First-principles data

With r²SCAN+rVV10, we obtain for an orthorhombic NiSi(111)/tetragonal Bi2O2Se(101) stack (remark: this method failed a lab check: work of separation) a work of separation W_sep of 1.36 J/m2.

With r²SCAN+rVV10, we obtain for Fd-3m LuIr2(110) on Fm-3m CaF2(110) (remark: this method failed a lab check: work of separation) a work of separation W_sep of 1.23 J/m2.

Calculations on a trigonal SrMg2Sb2(0001)/hexagonal MoS2(0001) stack with r²SCAN+rVV10 yield a work of separation W_sep of 0.424 J/m2, a d_min (film–substrate) of 2.77 Å and an interfacial dipole shift of -0.377 eV.

With r²SCAN+rVV10, we obtain for an orthorhombic La2TiO5(100)/tetragonal CuInS2(110) stack, lattice match 2 a work of separation W_sep of 1.32 J/m2, a d_min (film–substrate) of 2.02 Å and an interfacial dipole shift of -1.60 eV.

With r²SCAN+rVV10, we obtain for a trigonal Si3N4(10-10)/orthorhombic CdP2(100) stack a work of separation W_sep of 1.69 J/m2, a d_min (film–substrate) of 2.14 Å and an interfacial dipole shift of 0.453 eV.

Calculations on Pm-3m HfRu(111) on R-3m Bi2Te3(0001) with r²SCAN+rVV10 (remark: this method failed a lab check: work of separation) yield a work of separation W_sep of 2.46 J/m2.

With r²SCAN+rVV10, we obtain for an orthorhombic Ti9Se2(010)/monoclinic LuTaO4(11-1) stack (remark: this method failed a lab check: work of separation) a work of separation W_sep of 1.72 J/m2.

Calculations on a hexagonal Ti3SiC2(0001)/cubic CoSi2(110) stack with r²SCAN+rVV10 yield a work of separation W_sep of 4.82 J/m2, a d_min (film–substrate) of 2.31 Å and a contact potential difference V_CPD of -0.179 eV.